Crystal & Case & Functional & Remark & Result \\
\hline
Ga2O3 (amorphous) & O atom (neighbours Ga at 1.84 Å (which has 4 O), Ga at 1.86 Å (4 O), Ga at 1.91 Å (5 O)), undefected host, quenched structure no. 1, broadening width 1 eV, energies corrected to reproduce the experimental peak in ZnO & r²SCAN with half a core hole & such values missed their lab check; a learned potential made the glass & leading-edge position of the O K-edge XAS at σ_abs = 0.25 Mb 533.03 eV; centroid energy of the O K-edge absorption spectrum between 528 and 548 eV 539.46 eV; X-ray energy at which the O K-edge absorption has its only peak 539.6 eV \\
a-In-Zn-O (cation ratio In:Zn = 1:1) & O atom (neighbours Zn at 1.96 Å (which has 4 O), Zn at 2.02 Å (4 O), In at 2.26 Å (5 O), In at 2.27 Å (6 O); 2.52 Å from the defect) at an O vacancy (charge +2; the missing O was bonded to 2 In and 1 Zn; nearest metals In at 2.1 Å, Zn at 2.2 Å, In at 2.3 Å, Zn at 2.9 Å and In at 2.9 Å), spectrum broadened by 1 eV, photon energies calibrated using the experimental ZnO peak & LAK with a full core hole on r²SCAN geometries & such values missed their lab check; a learned potential made the glass & leading-edge position of the O K-edge XAS at σ_abs = 0.25 Mb 531.48 eV; centroid energy of the O K-edge absorption spectrum between 528 and 548 eV 538.06 eV; location of the 1st of 3 maxima in the O K-edge absorption cross-section 534.2 eV; E_peak (O K-edge XAS, 2nd of 3 peaks) 537.3 eV; position of the 3rd of 3 oxygen K-edge X-ray absorption peaks 545.2 eV \\
amorphous multicomponent oxide with In, Ga and Zn cations in a mole ratio of 3:1:1 & O atom (neighbours Zn at 1.95 Å (which has 4 O), Zn at 1.96 Å (4 O), Zn at 2.05 Å (4 O), In at 2.23 Å (6 O); 2.9 Å from the defect) at an O vacancy (charge +2; the missing O was bonded to 2 In and 2 Zn; nearest metals In at 2.0 Å, Zn at 2.3 Å, Zn at 2.3 Å, In at 3.0 Å and Zn at 3.4 Å), spectrum broadened by 1 eV, photon energies calibrated using the experimental ZnO peak & LAK with a full core hole on r²SCAN geometries & such values missed their lab check; a learned potential made the glass; includes a lasting rearrangement of the glass & leading-edge position of the O K-edge XAS at σ_abs = 0.25 Mb 531.96 eV; centroid energy of the O K-edge absorption spectrum between 528 and 548 eV 538.47 eV; location of the 1st of 4 maxima in the O K-edge absorption cross-section 534.5 eV; E_peak (O K-edge XAS, 2nd of 4 peaks) 538.1 eV; position of the 3rd of 4 oxygen K-edge X-ray absorption peaks 541.5 eV; location of the 4th of 4 maxima in the O K-edge absorption cross-section 544.3 eV \\
amorphous In-Ga oxide (In:Ga = 3:1) & O atom (neighbours In at 2.07 Å (which has 5 O), In at 2.10 Å (5 O), In at 2.43 Å (6 O), In at 2.43 Å (6 O)), defect-free, quenched sample 3, 1 eV broadening, energy scale calibrated to ZnO's measured peak & r²SCAN with half a core hole & such values missed their lab check; a learned potential made the glass & leading-edge position of the O K-edge XAS at σ_abs = 0.25 Mb 531.33 eV; centroid energy of the O K-edge absorption spectrum between 528 and 548 eV 537.96 eV; location of the 1st of 4 maxima in the O K-edge absorption cross-section 533.2 eV; E_peak (O K-edge XAS, 2nd of 4 peaks) 535.1 eV; position of the 3rd of 4 oxygen K-edge X-ray absorption peaks 538.8 eV; location of the 4th of 4 maxima in the O K-edge absorption cross-section 542.7 eV \\
a-In-Zn-O (cation ratio In:Zn = 1:3) & O atom (neighbours Zn at 1.91 Å (which has 3 O), Zn at 2.00 Å (4 O), Zn at 2.01 Å (4 O), In at 2.14 Å (5 O); 3.08 Å from the defect) at an O vacancy (charge +2; the missing O was bonded to 2 In and 2 Zn; nearest metals In at 2.2 Å, Zn at 2.5 Å, Zn at 2.5 Å, In at 2.7 Å and In at 3.2 Å), spectrum broadened by 1 eV, photon energies calibrated using the experimental ZnO peak & LAK with a full core hole on r²SCAN geometries & such values missed their lab check; a learned potential made the glass & leading-edge position of the O K-edge XAS at σ_abs = 0.25 Mb 531.77 eV; centroid energy of the O K-edge absorption spectrum between 528 and 548 eV 538.63 eV; location of the 1st of 2 maxima in the O K-edge absorption cross-section 533.7 eV; E_peak (O K-edge XAS, 2nd of 2 peaks) 541.8 eV \\
amorphous In-Ga-Zn oxide (In:Ga:Zn = 1:2:1) & O atom (neighbours Zn at 1.98 Å (which has 5 O), Ga at 2.01 Å (5 O), In at 2.18 Å (5 O), In at 2.25 Å (5 O); 2.79 Å from the defect) at an O vacancy (charge +2; the missing O was bonded to 3 In; nearest metals In at 2.3 Å, In at 2.5 Å, In at 2.7 Å, Ga at 3.3 Å and Ga at 3.9 Å), 1 eV broadening, energy scale calibrated to ZnO's measured peak & r²SCAN with half a core hole & such values missed their lab check; a learned potential made the glass & leading-edge position of the O K-edge XAS at σ_abs = 0.25 Mb 530.82 eV; centroid energy of the O K-edge absorption spectrum between 528 and 548 eV 538.61 eV; location of the 1st of 4 maxima in the O K-edge absorption cross-section 535.7 eV; E_peak (O K-edge XAS, 2nd of 4 peaks) 537.8 eV; position of the 3rd of 4 oxygen K-edge X-ray absorption peaks 540.1 eV; location of the 4th of 4 maxima in the O K-edge absorption cross-section 542.3 eV \\
low-density non-crystalline InGaZnO4 (mass density 5.24 g/cm³) & O atom (neighbours Ga at 1.86 Å (which has 4 O), Ga at 1.86 Å (4 O), In at 2.11 Å (5 O)), undefected host, quenched structure no. 1, broadening width 1 eV, energies corrected to reproduce the experimental peak in ZnO & LAK with a full core hole on r²SCAN geometries & such values missed their lab check; a learned potential made the glass & leading-edge position of the O K-edge XAS at σ_abs = 0.25 Mb 532.35 eV; centroid energy of the O K-edge absorption spectrum between 528 and 548 eV 538.68 eV; location of the 1st of 2 maxima in the O K-edge absorption cross-section 534.4 eV; E_peak (O K-edge XAS, 2nd of 2 peaks) 538.1 eV \\
amorphous multicomponent oxide with In, Ga and Zn cations in a mole ratio of 2:1:1 & O atom (neighbours Ga at 1.82 Å (which has 4 O), In at 2.19 Å (6 O), In at 2.34 Å (6 O), In at 2.35 Å (5 O)), undefected host, quenched structure no. 4, broadening width 1 eV, energies corrected to reproduce the experimental peak in ZnO & r²SCAN with a full core hole & such values missed their lab check; a learned potential made the glass & leading-edge position of the O K-edge XAS at σ_abs = 0.25 Mb 532.08 eV; centroid energy of the O K-edge absorption spectrum between 528 and 548 eV 538.55 eV; location of the 1st of 2 maxima in the O K-edge absorption cross-section 535.4 eV; E_peak (O K-edge XAS, 2nd of 2 peaks) 540.8 eV \\
amorphous multicomponent oxide with In, Ga and Zn cations in a mole ratio of 1:3:6 & O atom (of those within 4 Å) whose 1s level changes most at an O vacancy (charge +2) & r²SCAN with a full core hole & such values missed their lab check; a learned potential made the glass; some sites aren't minima in HSE06; some sites include a lasting rearrangement of the glass & ⟨E_onset⟩ of the O K edge (mean of 17 sites, σ_abs = 0.25 Mb, broadening 1 eV, aligned to exp. ZnO peak) 531.99 eV; O K-edge onset (σ = 0.25 Mb, 1 eV broadening, calibrated to expt. ZnO peak, min. of 17 sites) 530.95 eV; photon energy at which the O K-edge absorption cross-section rises to 0.25 Mb (highest of 17 sites, 1 eV broadening, calibrated on the experimental ZnO peak) 532.54 eV; 1σ spread in the O K-edge onset energy across 17 sites 0.45 eV; O K-edge absorption onset averaged over the 3 sites bonded to 2 Ga and 1 Zn (0.25 Mb threshold, 1 eV broadening, calibrated to the measured ZnO peak) 532.23 eV; ⟨E_onset⟩ of the O K edge (mean of 3 sites coordinated to 1 In + 1 Ga + 1 Zn, σ_abs = 0.25 Mb, broadening 1 eV, aligned to exp. ZnO peak) 531.67 eV \\
amorphous multicomponent oxide with In, Ga and Zn cations in a mole ratio of 5:1:3 & O atom (of a hydroxyl; neighbours In at 2.18 Å (which has 6 O), Zn at 2.20 Å (6 O), In at 2.25 Å (6 O); H at 0.978 Å; 0.98 Å from the defect) at interstitial H (charge +1; as a hydroxyl; nearest metals In at 2.6 Å, Zn at 2.6 Å, In at 2.6 Å, In at 2.6 Å and In at 2.7 Å), spectrum broadened by 1 eV, photon energies calibrated using the experimental ZnO peak & LAK with a full core hole on r²SCAN geometries & such values missed their lab check; a learned potential made the glass & leading-edge position of the O K-edge XAS at σ_abs = 0.25 Mb 533.54 eV; centroid energy of the O K-edge absorption spectrum between 528 and 548 eV 539.19 eV; location of the 1st of 2 maxima in the O K-edge absorption cross-section 536.5 eV; E_peak (O K-edge XAS, 2nd of 2 peaks) 540.4 eV \\
amorphous multicomponent oxide with In, Ga and Zn cations in a mole ratio of 4:2:3 & O atom (of a hydroxyl; neighbours Zn at 2.02 Å (which has 4 O), In at 2.21 Å (6 O), Zn at 2.26 Å (5 O); H at 0.970 Å; 0.97 Å from the defect) at interstitial H (charge +1; as a hydroxyl; nearest metals Zn at 2.5 Å, Zn at 2.7 Å, Zn at 2.8 Å, In at 2.9 Å and Ga at 3.6 Å), spectrum broadened by 1 eV, photon energies calibrated using the experimental ZnO peak & LAK with a full core hole on r²SCAN geometries & such values missed their lab check; a learned potential made the glass & leading-edge position of the O K-edge XAS at σ_abs = 0.25 Mb 533.14 eV; centroid energy of the O K-edge absorption spectrum between 528 and 548 eV 539.25 eV; location of the 1st of 3 maxima in the O K-edge absorption cross-section 536.1 eV; E_peak (O K-edge XAS, 2nd of 3 peaks) 540.7 eV; position of the 3rd of 3 oxygen K-edge X-ray absorption peaks 544.3 eV \\
In2O3 (amorphous) & O atom (neighbours In at 2.06 Å (which has 5 O), In at 2.07 Å (6 O), In at 2.12 Å (6 O)), undefected host, quenched structure no. 4, broadening width 1 eV, energies corrected to reproduce the experimental peak in ZnO & r²SCAN with half a core hole & such values missed their lab check; a learned potential made the glass & leading-edge position of the O K-edge XAS at σ_abs = 0.25 Mb 531.22 eV; centroid energy of the O K-edge absorption spectrum between 528 and 548 eV 538.31 eV; location of the 1st of 2 maxima in the O K-edge absorption cross-section 533.5 eV; E_peak (O K-edge XAS, 2nd of 2 peaks) 538.1 eV \\
amorphous multicomponent oxide with In, Ga and Zn cations in a mole ratio of 1:1:2 & O atom (neighbours Ga at 1.87 Å (which has 4 O), Zn at 1.99 Å (3 O), Zn at 2.14 Å (4 O), In at 2.17 Å (6 O)), undefected host, quenched structure no. 2, broadening width 1 eV, energies corrected to reproduce the experimental peak in ZnO & r²SCAN with half a core hole & such values missed their lab check; a learned potential made the glass & leading-edge position of the O K-edge XAS at σ_abs = 0.25 Mb 532.44 eV; centroid energy of the O K-edge absorption spectrum between 528 and 548 eV 538.65 eV; location of the 1st of 2 maxima in the O K-edge absorption cross-section 534.4 eV; E_peak (O K-edge XAS, 2nd of 2 peaks) 537.7 eV \\
amorphous multicomponent oxide with In, Ga and Zn cations in a mole ratio of 1:3:2 & O atom (neighbours Ga at 1.85 Å (which has 4 O), Ga at 1.93 Å (4 O), Ga at 2.05 Å (5 O)), undefected host, quenched structure no. 2, broadening width 1 eV, energies corrected to reproduce the experimental peak in ZnO & r²SCAN with half a core hole & such values missed their lab check; a learned potential made the glass & leading-edge position of the O K-edge XAS at σ_abs = 0.25 Mb 532.66 eV; centroid energy of the O K-edge absorption spectrum between 528 and 548 eV 538.95 eV; location of the 1st of 2 maxima in the O K-edge absorption cross-section 534.8 eV; E_peak (O K-edge XAS, 2nd of 2 peaks) 537.7 eV \\
amorphous In-Ga-Zn oxide (In:Ga:Zn = 1:1:4) & O atom (of a hydroxyl; neighbours Zn at 2.16 Å (which has 5 O), In at 2.20 Å (6 O), In at 2.26 Å (6 O); H at 0.977 Å; 0.98 Å from the defect) at interstitial H (charge +1; as a hydroxyl; nearest metals Zn at 2.5 Å, Zn at 2.5 Å, In at 2.6 Å, Zn at 2.7 Å and In at 2.7 Å), 1 eV broadening, energy scale calibrated to ZnO's measured peak & LAK with a full core hole on r²SCAN geometries & such values missed their lab check; a learned potential made the glass; includes a lasting rearrangement of the glass & leading-edge position of the O K-edge XAS at σ_abs = 0.25 Mb 533.33 eV; centroid energy of the O K-edge absorption spectrum between 528 and 548 eV 539.25 eV; location of the 1st of 2 maxima in the O K-edge absorption cross-section 535.5 eV; E_peak (O K-edge XAS, 2nd of 2 peaks) 539.6 eV \\
amorphous multicomponent oxide with In, Ga and Zn cations in a mole ratio of 2:2:1 & O atom (neighbours Ga at 1.84 Å (which has 4 O), Zn at 1.94 Å (4 O), Ga at 1.97 Å (5 O)), undefected host, quenched structure no. 2, broadening width 1 eV, energies corrected to reproduce the experimental peak in ZnO & LAK with a full core hole on r²SCAN geometries & such values missed their lab check; a learned potential made the glass & leading-edge position of the O K-edge XAS at σ_abs = 0.25 Mb 532.07 eV; centroid energy of the O K-edge absorption spectrum between 528 and 548 eV 538.34 eV; location of the 1st of 3 maxima in the O K-edge absorption cross-section 534.2 eV; E_peak (O K-edge XAS, 2nd of 3 peaks) 536.7 eV; position of the 3rd of 3 oxygen K-edge X-ray absorption peaks 539.3 eV \\
amorphous In-Ga-Zn oxide (In:Ga:Zn = 3:1:2) & O atom (neighbours Ga at 1.83 Å (which has 5 O), Zn at 1.90 Å (4 O), In at 2.12 Å (6 O)), defect-free, quenched sample 4, 1 eV broadening, energy scale calibrated to ZnO's measured peak & r²SCAN with a full core hole & such values missed their lab check; a learned potential made the glass & leading-edge position of the O K-edge XAS at σ_abs = 0.25 Mb 532.08 eV; centroid energy of the O K-edge absorption spectrum between 528 and 548 eV 538.92 eV; location of the 1st of 3 maxima in the O K-edge absorption cross-section 534.1 eV; E_peak (O K-edge XAS, 2nd of 3 peaks) 539.6 eV; position of the 3rd of 3 oxygen K-edge X-ray absorption peaks 543.9 eV \\
amorphous multicomponent oxide with In, Ga and Zn cations in a mole ratio of 5:1:6 & O atom (of a hydroxyl; neighbours Zn at 2.06 Å (which has 4 O), Zn at 2.11 Å (4 O), In at 2.25 Å (6 O); H at 1.001 Å; 1.0 Å from the defect) at interstitial H (charge +1; as a hydroxyl; nearest metals Zn at 2.4 Å, Zn at 2.5 Å, In at 2.5 Å, Zn at 2.5 Å and Ga at 2.6 Å), spectrum broadened by 1 eV, photon energies calibrated using the experimental ZnO peak & r²SCAN with a full core hole & such values missed their lab check; a learned potential made the glass & leading-edge position of the O K-edge XAS at σ_abs = 0.25 Mb 533.41 eV; centroid energy of the O K-edge absorption spectrum between 528 and 548 eV 539.37 eV; location of the 1st of 2 maxima in the O K-edge absorption cross-section 535.3 eV; E_peak (O K-edge XAS, 2nd of 2 peaks) 539.1 eV \\
amorphous In-Ga-Zn oxide (In:Ga:Zn = 10:1:1) & O atom (neighbours Ga at 1.88 Å (which has 4 O), In at 2.06 Å (4 O), In at 2.07 Å (5 O)), defect-free, quenched sample 4, 1 eV broadening, energy scale calibrated to ZnO's measured peak & r²SCAN with half a core hole & such values missed their lab check; a learned potential made the glass & leading-edge position of the O K-edge XAS at σ_abs = 0.25 Mb 531.73 eV; centroid energy of the O K-edge absorption spectrum between 528 and 548 eV 538.55 eV; location of the 1st of 3 maxima in the O K-edge absorption cross-section 535.6 eV; E_peak (O K-edge XAS, 2nd of 3 peaks) 541.1 eV; position of the 3rd of 3 oxygen K-edge X-ray absorption peaks 545.7 eV \\
a-In-Ga-O (cation ratio In:Ga = 1:1) & O atom (neighbours In at 2.17 Å (which has 5 O), In at 2.17 Å (5 O), In at 2.19 Å (6 O), In at 2.31 Å (6 O)), undefected host, quenched structure no. 4, broadening width 1 eV, energies corrected to reproduce the experimental peak in ZnO & r²SCAN with a full core hole & such values missed their lab check; a learned potential made the glass & leading-edge position of the O K-edge XAS at σ_abs = 0.25 Mb 531.54 eV; centroid energy of the O K-edge absorption spectrum between 528 and 548 eV 538.24 eV; location of the 1st of 2 maxima in the O K-edge absorption cross-section 532.9 eV; E_peak (O K-edge XAS, 2nd of 2 peaks) 539.6 eV \\